{"formula": "(100) Pb2SeSn2Te3 surface", "sg": "C2/m, no. 12", "case": "14.5 Å thick", "xc": "r2SCAN+rVV10+SOC", "ionization energy [eV]": 4.95}
{"formula": "HfS3Se3Sn2", "sg": "R3, no. 146", "case": "sheet, 2 layers thick", "xc": "HSEsol", "remark": "doubtful", "ionization energy [eV]": 6.50}
{"formula": "H2LiN", "case": "neutral vacant H site (Va_H) in a sheet, periodic cell with 48 atoms", "xc": "HSEsol", "ionization energy [eV]": 5.22}
{"formula": "MnNi2S6", "sg": "C2/m, no. 12", "case": "sheet, number of layers: 1", "xc": "rVV10", "ionization energy [eV]": 5.87}
{"formula": "AgP3O8", "sg": "C2/m", "case": "(110) surface, 8.2 Å film", "xc": "LDA", "ionization energy [eV]": 6.47}
{"formula": "(010) IrSb2 surface", "sg": "P21/c, no. 14", "case": "6.6 Å thick", "xc": "PBEsol", "ionization energy [eV]": 4.62}
{"formula": "(11-20) MgPbSe3Sn surface", "sg": "P3m1, no. 156", "case": "4.1 Å thick", "xc": "LDA", "ionization energy [eV]": 5.30}
{"formula": "(11-20) HgMgTe2 surface", "sg": "R3m, no. 160", "case": "9.2 Å thick", "xc": "r2SCAN", "ionization energy [eV]": 5.61}
{"formula": "(010) Cd2MgSe3 surface", "sg": "Imm2, no. 44", "case": "19.2 Å thick", "xc": "HSEsol", "ionization energy [eV]": 6.60}
{"formula": "Bi2Sb4S3Te6", "sg": "Cm", "case": "sheet, 2 layers", "xc": "HISS", "remark": "doubtful", "ionization energy [eV]": 5.43}
{"formula": "(100) AsIn3P2 surface", "sg": "Pmn21, no. 31", "case": "8.4 Å thick", "xc": "r2SCAN", "ionization energy [eV]": 5.35}
{"formula": "CdAl4Sb4S", "sg": "R3m", "case": "(11-20) surface, 8.7 Å film", "xc": "mBEEF", "ionization energy [eV]": 5.51}
{"formula": "SiTe2", "case": "sheet", "xc": "PBEsol+D3(BJ)", "ionization energy [eV]": 5.26}
{"formula": "(110) Sb2SiZn surface", "sg": "I-42d, no. 122", "case": "6.4 Å thick", "xc": "MS1", "ionization energy [eV]": 4.88}
{"formula": "(11-20) CaGeZn surface", "sg": "P63/mmc, no. 194", "case": "8.5 Å thick", "xc": "PBEsol", "ionization energy [eV]": 3.56}
{"formula": "TlTaSe3", "sg": "Pnma", "case": "(001) surface, 22.1 Å film", "xc": "HISS", "ionization energy [eV]": 5.77}
{"formula": "(110) Pb5STe4 surface", "sg": "C2/m, no. 12", "case": "8.5 Å thick", "xc": "r2SCAN", "ionization energy [eV]": 4.79}
{"formula": "AlInS3", "sg": "Cmc21, no. 36", "case": "sheet, 3 layers thick", "xc": "HSE06+D3", "ionization energy [eV]": 7.55}
{"formula": "HfS6Zr2", "sg": "P-31m, no. 162", "case": "sheet, 3 layers thick", "xc": "HSE06+D3", "ionization energy [eV]": 7.04}
{"formula": "(11-20) Cl6CsLiSn surface", "sg": "P312, no. 149", "case": "9.8 Å thick", "xc": "HSE06", "ionization energy [eV]": 7.39}
{"formula": "(110) CaPPt surface", "sg": "Pmc21, no. 26", "case": "7.7 Å thick", "xc": "HSE06", "ionization energy [eV]": 3.53}
{"formula": "Cl6Cu2Mo", "sg": "R3, no. 146", "case": "sheet, number of layers: 1", "xc": "HSE06+D3(BJ)", "ionization energy [eV]": 6.83}
{"formula": "(100) Ag2Ba2Se5Th surface", "sg": "C2/m, no. 12", "case": "6.3 Å thick", "xc": "r2SCAN+D3(BJ)", "ionization energy [eV]": 3.80}
{"formula": "(010) Ga2N5Sc3 surface", "sg": "Immm, no. 71", "case": "6.7 Å thick", "xc": "LDA", "ionization energy [eV]": 4.51}